Computed values

When rutile-structured TiO2 with 1 magnesium substituted for titanium and 1 missing oxygen atom per 8 formula units (lowest arrangement found, (101) film clamped to the lattice of IrO2, space group P1, the ideal rutile cell's axes, single domain at 0 K and fixed strain) is calculated with PBEsol (remark: the same calculation in r2SCAN+rVV10 missed its lab check; for one orientation of the dopants; the cell is polar, so this may be a frozen ferroelectric's response; undoped rutile TiO2 comes out much too soft), the permittivity between fields of ±1 MV/cm (normal to the film) is 93.2, the polarization induced by 1 MV/cm (normal to the film, in the stiffer sense) is 7.88 μC/cm² and the energy density stored at 1 MV/cm (normal to the film, in the stiffer sense) is 3.78 J/cm³.

When COOH(ads) → CO2(ads) + H(ads) on Mo(110) at an O precoverage of 10.7 nm⁻² (1.12 nm² cell) is calculated with rev-vdW-DF2 (remark: this method missed its lab check on clean surfaces' barriers; the layer rearranges into a lower form than its reference; the layer has a lower arrangement that the search missed; the barrier may be far too high, as the path may not begin at the reactant's lowest pose; the layer rearranges into a higher form than its reference, and a lower one may exist), the reverse activation barrier from the separately adsorbed products is 1.20 eV.

We ran PBEsol on r2SCAN+rVV10 geometries on a free-standing (100) slab of antipolar orthorhombic (Pbca) HfO2 with 6 cation layers (indexed on a 10.0 × 5.2 × 5.0 Å cell, with 4 H2O taken up on each face per 26 Å² cell) (remark: not checked against measurements) and found that its energy relative to the bulk monoclinic (P21/c) phase and free H2O at 0 K is -248.5 meV per cation and its energy of the crystal that it was cut from relative to the bulk monoclinic (P21/c) phase is 42.3 meV per cation.

When an isolated B⁰–Ga⁰ atom pair (lowest electronic state found, spin-unrestricted) is calculated with scalar-relativistic r2SCAN, the net number of unpaired spins (0.8 Å apart) is 2, the net number of unpaired spins (0.9 Å apart) is 2, the net number of unpaired spins (1 Å apart) is 2, the net number of unpaired spins (1.1 Å apart) is 2, the net number of unpaired spins (1.2 Å apart) is 2 and the net number of unpaired spins (1.3 Å apart) is 2.

We ran LDA on polar o-Hf0.5Zr0.5O2 with 6.25% of the cations replaced by Ti (stress-free, one quasi-random Hf15Zr15Ti2O64 cell, uniform polarization reversal with the polar and spacer layers swapping roles) (remark: the same calculation in r2SCAN+rVV10 missed its lab check; another path to the same state is lower; real films switch at far lower fields) and found that its intrinsic coercive field from the path's steepest slope (forward) is 17.9 MV/cm and its intrinsic coercive field from the path's steepest slope (backward) is 18.5 MV/cm.

When the band of the Si-H stretch of SiH bonded to three Si (2 modes per cell) at the reacting site after the step SiH2Cl2(g) → SiH2Cl* + Cl* (at two bonded surface atoms (bare Ge and bare Ge)) on otherwise hydrogen-covered silicon (110) face (1.3 nm² cell) is calculated with r2SCAN+rVV10 (remark: not checked against measurements; this method's intensities are noisy on Si and Ge, and weak ones by twofold or more; the product may have lower forms), the infrared intensity (per cell, field normal to the surface) is 10 km/mol.

We ran r2SCAN+rVV10//rev-vdW-DF2 on CH4 adsorbed on Ir(111) precovered with 5.8 I per nm² (1.03 nm² cell) (remark: the same calculation in rev-vdW-DF2 missed its lab check on clean surfaces) and found that its adsorption energy (negative if bound) is -0.28 eV and its change in adsorption energy from the clean surface (positive if weaker) is -0.10 eV.

When a Zn atom (bonded to 4 O at 1.86 to 2.19 Å) in amorphous InGaZnO_x (In/Ga/Zn molar ratio 3/1/2) (defect-free, quenched sample 7) is calculated with HSE06 on r2SCAN geometries (remark: such values missed their lab check; a learned potential made the glass), the quadrupole coupling C_Q of ⁶⁷Zn is -34.1 MHz.

When an O atom (bonded to 2 Ga and 1 Zn; 2.93 Å from the defect) at an O vacancy (charge +2; the missing O was bonded to 2 Ga and 1 Zn; nearest metals Ga at 2.3 Å, Zn at 2.7 Å, Ga at 3.2 Å, Ga at 3.4 Å and Zn at 3.5 Å) in amorphous InGaZnO_x (In/Ga/Zn molar ratio 1/3/2) is calculated with LAK on r2SCAN geometries (remark: such values missed their lab check; a learned potential made the glass), the quadrupole coupling C_Q of ¹⁷O is 5.00 MHz.

When the surface reaction MoF2(a) → MoF(a) + F(a) on the Si termination of hexagonal MoSi2(10-11) is calculated with harmonic transition-state theory on optB88-vdW//rev-vdW-DF2 (remark: the same calculation in rev-vdW-DF2 missed its lab check on barriers; the saddle has no imaginary mode on a rigid slab; the surface itself rearranges; the saddle is mainly another motion than the bond's breaking), the log10 of the forward rate constant in s⁻¹ (200 °C) is 9.0, the log10 of the forward rate constant in s⁻¹ (300 °C) is 9.7, the log10 of the forward rate constant in s⁻¹ (400 °C) is 10.1 and the log10 of the backward rate constant in s⁻¹ (300 °C, per site at unit coverages) is 5.2.

We ran HSE06 on r2SCAN+rVV10 geometries on R-stacked bilayer H-MoTe2 in the AbA BcB configuration (sites lettered from the bottom, anions in capitals, in an applied vertical field D/ε0, positive upward, atoms held fixed) (remark: not checked against measurements) and found that its calculated band gap at -2 V/nm is 1.384 eV, its calculated band gap at 0 V/nm is 1.467 eV and its calculated band gap at 2 V/nm is 1.284 eV.

When an isolated He⁰–N⁰ atom pair (lowest electronic state found, relative to the separate atoms) is calculated with scalar-relativistic PBE0 (remark: not checked against measurements), the interaction energy (1.2 Å apart) is 3.385 eV, the interaction energy (1.3 Å apart) is 3.185 eV, the interaction energy (1.4 Å apart) is 2.264 eV, the interaction energy (1.5 Å apart) is 1.597 eV, the interaction energy (1.6 Å apart) is 1.119 eV and the interaction energy (1.8 Å apart) is 0.537 eV.

When copper (110) surface, bare before adsorption, with 5.6 × 10¹⁴ H atoms/cm² adsorbed (0.72 nm² cell) is calculated with r2SCAN+rVV10, the number of broken back bonds in the cell is 0.0.

We ran harmonic transition-state theory on r2SCAN+rVV10//rev-vdW-DF2 on loss of one I atom from adsorbed SiI2CH3 to the surface, forming SiICH3* and I*, on Si-terminated NbSi2(10-12) (remark: the same calculation in rev-vdW-DF2 missed its lab check on barriers) and found that its log10 of the forward rate constant in s⁻¹ (200 °C) is 11.6, its log10 of the forward rate constant in s⁻¹ (300 °C) is 11.8, its log10 of the forward rate constant in s⁻¹ (400 °C) is 11.9 and its log10 of the backward rate constant in s⁻¹ (300 °C, per site at unit coverages) is 5.7.

We ran r2SCAN+rVV10 on t-ZrO2:Y (P42/nmc) with 6.25% Y on the cation sublattice and 1.56% charge-compensating V_O on the O sublattice (clamped to the polar phase's (111) plane at 0% biaxial strain, in its own lowest orientation, one quasi-random Zr30Y2O63 cell) (remark: not checked against measurements) and found that its mean optical permittivity is 5.02.

When hydrolytic cleavage of the silicon–oxygen bond of the SiO2 model compound Si(OH)2F-OSiH3 by H2O in an aqueous medium (3 further explicit waters, in pure water, associative path) is calculated with DLPNO-CCSD(T)/CBS//B3LYP-D4 plus ωB97M-V/SMD solvation (remark: this method missed its lab check; in ωB97M-V/SMD it lies below a neighboring minimum, so is no barrier from that side), the Gibbs energy of the second transition state relative to the separated reactants (H transfer, 25 °C) is 57.4 kJ/mol.

When the gas-phase dissociative ionization e⁻ + SnCl4(py) → SnCl4⁺ + pyridine + 2 e⁻ (py: pyridine) is calculated with r2SCAN-D4//ωB97X-D3(BJ) (remark: not checked against measurements), the thermochemical threshold energy at 0 K is 11.71 eV.

When Al(CH3)3* + RhCl3* → Al(CH3)3Cl* + RhCl2* on Rh(111) is calculated with rev-vdW-DF2 (remark: this method puts whole depositions too far uphill; a pose with a barely broken bond is lower), the reaction energy (each species adsorbed separately) is 1.01 eV.

When gaseous AlCl2(dmp)⁺ (doublet, cation of: dichloro(3-dimethylaminopropyl)aluminium) is calculated with ωB97X-D3(BJ), the Cl-Al-Cl angle is 127 degrees, the smallest Cl-Al-N angle is 111 degrees and the largest Cl-Al-N angle is 114 degrees.

When one CH4 molecule in H-containing amorphous SiBCN (8 at.% H, simulated as Si28B24N54C8H10) (at one cell's bottleneck, in a ring of 3 Si, 4 B, 1 C and 6 N atoms, centred 1.37 Å from the nearest atom of the undisturbed glass, closest contact H to H 1.90 Å) is calculated with transition-state theory on r2SCAN+rVV10 (remark: not checked against measurements; the glass is a bond-switching model; may hold only below about 10^5 Pa; for the intact gas, which may also react with the glass; uncertain by an order of magnitude or more; a real film may be far more permeable), the log10 of the permeability in mol/(m s Pa) (that cell's, dilute gas, 25 °C) is -65.0.

When a Ti vacancy (in the electrode's outer plane; nearest its centre are Ti at 1.7 Å, O at 2.0 Å and N at 2.2 Å) in a stack of TiN(001)/m-ZrO2(010)/TiN(001) (+5.5 O/nm²) is calculated with PBEsol on r2SCAN geometries (remark: atoms' shifts narrowly missed their lab check; one small model of the interface; includes a wider rearrangement of the stack; atoms move off their sites), the initial-state O 1s binding-energy shift caused by the defect (one atom 3.3 Å from the defect's centre) is 0.05 eV, the initial-state Zr 3d binding-energy shift caused by the defect (one atom 3.4 Å from the defect's centre) is 0.07 eV and the initial-state O 1s binding-energy shift caused by the defect (one atom 3.5 Å from the defect's centre) is 0.07 eV.

When Zn on La's site in hexagonal La2O3 (space group P-3m1) (net spin 1 μB at charge 0 and 0 μB at charge -1) is calculated with HSE06 (remark: the same atoms are lower as another defect), the mass-weighted displacement ΔQ between the charge states (0/-1) is 3.64 amu^½ Å and the largest displacement of an atom between the charge states (0/-1) is 0.25 Å.

We ran ωB97M-V//r2SCAN+rVV10 on MeOH adsorbed on a free monolayer of WSe2 (coverage 0.66 per nm², intact) (remark: not checked against measurements) and found that its adsorption energy (negative if bound) is -0.26 eV.

We ran r2SCAN on an O atom (bonded to 1 In, 1 Ga and 2 Zn; 3.52 Å from the defect) at interstitial H (charge -1; as a hydroxyl; nearest metals Ga at 2.4 Å, In at 2.6 Å, Ga at 2.7 Å, Zn at 2.8 Å and In at 3.3 Å) in amorphous form of InGaZnO4 (remark: such values missed their lab check; a learned potential made the glass; it may ionize in a larger cell; metals trap two of the electrons, and in HSE06 such forms are almost never as stable as charge +1) and found that its quadrupole coupling C_Q of ¹⁷O is -2.07 MHz and its field-gradient asymmetry η is 0.49.